BN in F-43m, Si on B's site next to a vacancy of N, charge +1, spin 1/2, about Cs symmetry, nucleus: B with 3 N at 1.52 to 1.55 Å, with the most spin, mean of 2 alike / r2SCAN on HSE06 geometries (remark: in a test radical the isotropic part was over 25% off the all-electron value) / isotropic hyperfine parameter a for ¹¹B: 145 MHz / A_dip(¹¹B) (A∥ = A_iso + 2A_dip): 21.9 MHz